* Y<sub>4</sub>BTe<sub>3</sub> (space group Cmmm, #65): r²SCAN+rVV10 nearest neighbours (Y–B) 2.61 Å, nearest neighbours (Y–Te) 3.01 Å
* TaSe2 (space group P-1): r²SCAN+rVV10 net spin moment (with spin-orbit coupling) 0.06 μB per formula unit
* Pt<sub>3</sub>Mg<sub>2</sub>La<sub>3</sub> (space group P6<sub>3</sub>/mcm, #193): r²SCAN nearest neighbours (La–Pt) 2.86 Å, nearest neighbours (Mg–Mg) 3.01 Å
* RuNiYGe<sub>2</sub> (space group I-4m2, #119): r²SCAN electrons per atom (filled shells, Y 4d) 2.1, band centre from the Fermi level (filled shells, Y 4d) -2.86 eV, electrons per atom (filled shells, Ni 3d) 8.8, band centre from the Fermi level (filled shells, Ni 3d) -2.36 eV, electrons per atom (filled shells, Ru 4d) 7.5, band centre from the Fermi level (filled shells, Ru 4d) -2.70 eV